compound & space group & method & result \\
\hline
NbHfSr$_{2}$O$_{6}$ & No. 225 & r²SCAN & total DOS at the Fermi energy calculated with SOC 0.24 per eV per atom \\
Ti4AlC2Sb & P-6m2 & r²SCAN & total DOS at the Fermi energy calculated with SOC 0.36 per eV per atom \\
Ir$_{7}$Nb & No. 225 & r²SCAN & total DOS at the Fermi energy calculated with SOC 0.75 per eV per atom; SOC-corrected cohesive energy 6.68 eV per atom \\
RhPtZn & Pm & r²SCAN & total DOS at the Fermi energy calculated with SOC 0.62 per eV per atom; SOC-corrected cohesive energy 4.30 eV per atom \\
MgPdAu & P63/mmc & r²SCAN & total DOS at the Fermi energy calculated with SOC 0.29 per eV per atom \\
ZnHf$_{2}$C & No. 166 & r²SCAN & total DOS at the Fermi energy calculated with SOC 0.44 per eV per atom; SOC-corrected cohesive energy 5.93 eV per atom \\
Sn$_{3}$Rh$_{4}$LaSr$_{2}$ & No. 115 & r²SCAN & total DOS at the Fermi energy calculated with SOC 0.48 per eV per atom \\
PtNi$_{2}$P & No. 63 & r²SCAN & total DOS at the Fermi energy calculated with SOC 0.39 per eV per atom; SOC-corrected cohesive energy 4.85 eV per atom \\
InHg$_{2}$Ca$_{3}$ & No. 123 & r²SCAN & total DOS at the Fermi energy calculated with SOC 0.46 per eV per atom \\
Hf8NiIr3 & C222 & r²SCAN & total DOS at the Fermi energy calculated with SOC 0.90 per eV per atom; SOC-corrected cohesive energy 6.64 eV per atom \\
SnNb$_{3}$H$_{2}$ & No. 40 & r²SCAN & total DOS at the Fermi energy calculated with SOC 0.32 per eV per atom \\
SnAg$_{2}$Ca$_{4}$ & No. 166 & r²SCAN & total DOS at the Fermi energy calculated with SOC 0.28 per eV per atom \\
In$_{2}$AuLa$_{2}$ & No. 12 & r²SCAN & total DOS at the Fermi energy calculated with SOC 0.72 per eV per atom \\
SnGaZnSb$_{3}$ & No. 44 & r2SCAN+rVV10 & total DOS at the Fermi energy calculated with SOC 0.005 per eV per atom \\
SnCu$_{2}$Sc$_{2}$ & No. 127 & r²SCAN & total DOS at the Fermi energy calculated with SOC 0.41 per eV per atom \\
Fe$_{2}$NbTaB$_{2}$ & No. 38 & r²SCAN & total DOS at the Fermi energy calculated with SOC 0.31 per eV per atom; SOC-corrected cohesive energy 6.44 eV per atom \\
La2Pt4Ga3 & Cmce & r²SCAN & total DOS at the Fermi energy calculated with SOC 0.48 per eV per atom \\
Pt13B2 & P-1 & r²SCAN & total DOS at the Fermi energy calculated with SOC 0.62 per eV per atom; SOC-corrected cohesive energy 5.36 eV per atom \\
SnGa$_{3}$Ni$_{12}$ & No. 123 & r²SCAN & total DOS at the Fermi energy calculated with SOC 0.57 per eV per atom \\
PtV$_{8}$Nb$_{3}$ & No. 160 & r²SCAN & total DOS at the Fermi energy calculated with SOC 0.90 per eV per atom; SOC-corrected cohesive energy 5.23 eV per atom \\
Al$_{6}$Cu$_{3}$Ir & No. 156 & r²SCAN & total DOS at the Fermi energy calculated with SOC 0.16 per eV per atom; SOC-corrected cohesive energy 4.40 eV per atom \\
AuAg$_{4}$Pd$_{7}$ & No. 2 & r²SCAN & total DOS at the Fermi energy calculated with SOC 0.66 per eV per atom \\
GaOsThY & No. 38 & r²SCAN & total DOS at the Fermi energy calculated with SOC 0.71 per eV per atom \\
Zr$_{3}$HfSb$_{2}$P$_{2}$ & No. 156 & r²SCAN & total DOS at the Fermi energy calculated with SOC 0.24 per eV per atom \\